Simulation summary

Task: estimate the DFT (r2SCAN) result for LaMgPt (space group P$\bar{6}$2m, no. 189).
Answer: spin polarization P of the electric current (P < 0 for minority spin) 0.0 %, lowest plasma frequency ω$_p$ along any direction 2.81 eV, intraband plasma frequency maximised over crystal directions 3.89 eV, ρλ product 17.8 10⁻¹⁶ Ω m², ρλ along the best axis 12.2 10⁻¹⁶ Ω m² and resistivity–mean free path product along the least favorable axis 23.2 10⁻¹⁶ Ω m²

Task: estimate the r2SCAN+rVV10 result for KCu$_4$S$_3$ (space group Cmcm, no. 63).
Answer: spin polarization P of the electric current (P < 0 for minority spin) 0.0 %, root mean square Fermi velocity 3.46 10⁵ m/s, lowest plasma frequency ω$_p$ along any direction 0.76 eV, ρλ product 36.6 10⁻¹⁶ Ω m², ρλ along the best axis 14.2 10⁻¹⁶ Ω m² and resistivity–mean free path product along the least favorable axis 227.3 10⁻¹⁶ Ω m²

Task: estimate the r2SCAN+rVV10 result for Ba3SnN (space group Pnma).
Answer: spin polarization P of the electric current (P < 0 for minority spin) 0.0 %, root mean square Fermi velocity 4.95 10⁵ m/s, lowest plasma frequency ω$_p$ along any direction 0.35 eV, ρλ product 69.2 10⁻¹⁶ Ω m², ρλ along the best axis 25.1 10⁻¹⁶ Ω m² and resistivity–mean free path product along the least favorable axis 861.4 10⁻¹⁶ Ω m²

Task: estimate the DFT (r2SCAN) result for La$_3$VC$_3$ (space group Cmcm, no. 63).
Answer: spin polarization P of the electric current (P < 0 for minority spin) 0.0 %, lowest plasma frequency ω$_p$ along any direction 0.99 eV, intraband plasma frequency maximised over crystal directions 2.08 eV, ρλ product 58.9 10⁻¹⁶ Ω m², ρλ along the best axis 34.1 10⁻¹⁶ Ω m² and resistivity–mean free path product along the least favorable axis 130.7 10⁻¹⁶ Ω m²

Task: estimate the r2SCAN+rVV10 result for Nb$_2$Pd (space group Fmmm, no. 69).
Answer: spin polarization P of the electric current (P < 0 for minority spin) 0.0 %, root mean square Fermi velocity 5.90 10⁵ m/s, lowest plasma frequency ω$_p$ along any direction 5.11 eV, ρλ product 8.5 10⁻¹⁶ Ω m², ρλ along the best axis 5.5 10⁻¹⁶ Ω m² and resistivity–mean free path product along the least favorable axis 12.0 10⁻¹⁶ Ω m²

Q: What does DFT (r2SCAN) give for TaMoB$_4$ (space group P6/mmm, no. 191)?
A: The spin polarization P of the electric current (P < 0 for minority spin) is 0.0 %, the lowest plasma frequency ω$_p$ along any direction is 6.99 eV, the intraband plasma frequency maximised over crystal directions is 7.17 eV, the ρλ product is 7.2 10⁻¹⁶ Ω m², the ρλ along the best axis is 7.1 10⁻¹⁶ Ω m² and the resistivity–mean free path product along the least favorable axis is 7.3 10⁻¹⁶ Ω m².

Q: What does r2SCAN+rVV10 give for CaAu$_4$Zn$_2$ (space group I4/mmm, no. 139)?
A: The spin polarization P of the electric current (P < 0 for minority spin) is 0.0 %, the root mean square Fermi velocity is 8.07 10⁵ m/s, the lowest plasma frequency ω$_p$ along any direction is 5.55 eV, the ρλ product is 15.0 10⁻¹⁶ Ω m², the ρλ along the best axis is 14.8 10⁻¹⁶ Ω m² and the resistivity–mean free path product along the least favorable axis is 15.3 10⁻¹⁶ Ω m².

Q: What does DFT (r2SCAN) give for YRu3Si2 (space group P6/mmm)?
A: The spin polarization P of the electric current (P < 0 for minority spin) is 14 %, the lowest plasma frequency ω$_p$ along any direction is 2.94 eV, the intraband plasma frequency maximised over crystal directions is 8.02 eV, the ρλ product is 11.2 10⁻¹⁶ Ω m², the ρλ along the best axis is 5.4 10⁻¹⁶ Ω m² and the resistivity–mean free path product along the least favorable axis is 24.2 10⁻¹⁶ Ω m².

Task: estimate the DFT (r2SCAN) result for Ba$_4$AlSi$_3$ (space group Pmc2$_1$, no. 26).
Answer: spin polarization P of the electric current (P < 0 for minority spin) -6 %, lowest plasma frequency ω$_p$ along any direction 0.96 eV, intraband plasma frequency maximised over crystal directions 1.56 eV, ρλ product 72.0 10⁻¹⁶ Ω m², ρλ along the best axis 56.0 10⁻¹⁶ Ω m² and resistivity–mean free path product along the least favorable axis 150.1 10⁻¹⁶ Ω m²

Q: What does r2SCAN+rVV10 give for Nb$_4$Pd (space group Fmmm, no. 69)?
A: The spin polarization P of the electric current (P < 0 for minority spin) is 0.0 %, the root mean square Fermi velocity is 5.12 10⁵ m/s, the lowest plasma frequency ω$_p$ along any direction is 4.86 eV, the ρλ product is 7.2 10⁻¹⁶ Ω m², the ρλ along the best axis is 4.9 10⁻¹⁶ Ω m² and the resistivity–mean free path product along the least favorable axis is 11.6 10⁻¹⁶ Ω m².

Task: estimate the r2SCAN+rVV10 result for Y2Re2I (space group R-3m).
Answer: spin polarization P of the electric current (P < 0 for minority spin) 0.0 %, root mean square Fermi velocity 4.03 10⁵ m/s, lowest plasma frequency ω$_p$ along any direction 0.72 eV, ρλ product 41.4 10⁻¹⁶ Ω m², ρλ along the best axis 29.3 10⁻¹⁶ Ω m² and resistivity–mean free path product along the least favorable axis 238.7 10⁻¹⁶ Ω m²

Task: estimate the r2SCAN+rVV10 result for SrCu2Ga (space group R-3m).
Answer: spin polarization P of the electric current (P < 0 for minority spin) 0.0 %, root mean square Fermi velocity 7.49 10⁵ m/s, lowest plasma frequency ω$_p$ along any direction 2.43 eV, ρλ product 12.4 10⁻¹⁶ Ω m², ρλ along the best axis 9.1 10⁻¹⁶ Ω m² and resistivity–mean free path product along the least favorable axis 46.0 10⁻¹⁶ Ω m²